{"formula": "tetragonal LuYGa₂O₆", "sg": "P4/mmm", "xc": "PW91", "remark": "doubtful: it includes the strain energy of another functional's geometry", "ΔE_f [eV per atom]": -2.46}
{"formula": "orthorhombic InBAsSb", "sg": "Pmm2", "xc": "DFT (LDA)", "remark": "doubtful: it includes the strain energy of another functional's geometry", "ΔE_f [eV per atom]": 0.33}